First-principles data

Ni/Si-terminated NiSi(010) with one Si atom 1.6 Å below the surface replaced by Ga, lattice constants ordered b < a < c by r²SCAN+rVV10 on rescaled rev-vdW-DF2 geometries (remark: the same calculation in rev-vdW-DF2 missed its lab check on pure metals) => E_subst for Ga replacing Si, with μ(Ga) = E(GaH₃, gas) − (3/2)E(H₂, gas) and μ(Si) = E(solid Si) per atom -1.11 eV, solute segregation energy (zero at the corresponding site 5.0 Å deep, negative where this site is more stable) 0.17 eV
Mg_Si in C54-TiSi₂(131) (Si/Ti termination, site depth 2.8 Å), indexed with a < b < c by r²SCAN+rVV10 on rescaled rev-vdW-DF2 geometries (remark: the same calculation in rev-vdW-DF2 missed its lab check on pure metals) => energy to replace one silicon atom with magnesium using the elemental solids as reservoirs 1.55 eV, solute segregation energy (zero at the corresponding site 4.6 Å deep, negative where this site is more stable) -0.05 eV
P on Zr's site in amorphous ZrB2, mean over sites by PBEsol on r²SCAN geometries (remark: not checked against measurements; a learned potential made the glass) => substitution energy with bulk P and bulk Zr as reference states 2.97 eV
Zr in place of one Ti atom 0.4 Å below the Si/Ti-terminated TiSi(210) surface, axes b < c < a by RPBE on rescaled rev-vdW-DF2 geometries (remark: the same calculation in rev-vdW-DF2 missed its lab check on pure metals) => energy to replace one titanium atom with zirconium using the elemental solids as reservoirs -0.15 eV, solute segregation energy (zero at the corresponding site 5.1 Å deep, negative where this site is more stable) -0.08 eV
palladium substituting for a single nickel atom 3.8 Å beneath the nickel-terminated (100) surface of delta-Ni₂Si, lattice constants ordered b < a < c by rev-vdW-DF2 (remark: this method missed its lab check on pure metals; the clean slab may be magnetic) => E_f(Pd_Ni) vs. solid Pd and FM bulk Ni 0.24 eV
Pt_Ta substitutional defect in amorphous Ta₄N, sample mean, one value per site by DFT (r2SCAN) (remark: not checked against measurements; a learned potential made the glass) => substitution energy with bulk Pt and bulk Ta as reference states -0.23 eV
Li on Ni's site in amorphous Ni50Zr50, mean over sites by PBEsol on r²SCAN geometries (remark: not checked against measurements; a learned potential made the glass; only 2 sites gave a value) => substitution energy with bulk Li and bulk Ni as reference states 1.78 eV
H in place of one Ru atom 2.3 Å below the Ru(10-11) surface, H sits at the side of the vacancy, whose formation is included by BEEF-vdW on rescaled rev-vdW-DF2 geometries (remark: the same calculation in rev-vdW-DF2 missed its lab check on pure metals) => substitutional formation energy of H on the Ru site relative to ½ H₂(g) and bulk Ru 2.69 eV, solute segregation energy (zero at the corresponding site 4.4 Å deep, negative where this site is more stable) 0.02 eV
Br in place of one Mo atom 1.2 Å below the Si-terminated hexagonal MoSi2(10-11) surface, Br relaxes off the site by BEEF-vdW on rescaled rev-vdW-DF2 geometries (remark: the same calculation in rev-vdW-DF2 missed its lab check on pure metals; metastable, as the impurity lies lower away from the site) => substitutional formation energy E_f (μ_Br from gaseous HBr minus 1/2 H₂, μ_Mo from bulk solid Mo) 1.39 eV
Nb_Ru substitutional defect in amorphous Ru₅₀Ti₅₀, sample mean, one value per site by RPBE on r²SCAN geometries (remark: not checked against measurements; a learned potential made the glass) => substitution energy with bulk Nb and bulk Ru as reference states 0.67 eV
substitutional S at a site 4.5 Å below the Ti(0001) surface by BEEF-vdW on rescaled rev-vdW-DF2 geometries (remark: the same calculation in rev-vdW-DF2 missed its lab check on pure metals; magnetic, but relaxed without spin) => formation energy of substitutional S on the Ti site relative to H₂S(g) − H₂(g) and Ti(s) -1.06 eV
Zr_Ti substitutional defect in amorphous Ti₃₅Al₁₅N₅₀, sample mean, one value per site by DFT (r2SCAN) (remark: not checked against measurements; a learned potential made the glass) => substitution energy with bulk Zr and bulk Ti as reference states -0.01 eV
substitutional Sc atom in the topmost atomic layer of the stepped Rh(211) surface by RPBE on rescaled rev-vdW-DF2 geometries (remark: the same calculation in rev-vdW-DF2 missed its lab check on pure metals) => energy to replace one rhodium atom with scandium using the elemental solids as reservoirs -2.51 eV, solute segregation energy (zero at the corresponding site 4.5 Å deep, negative where this site is more stable) -0.73 eV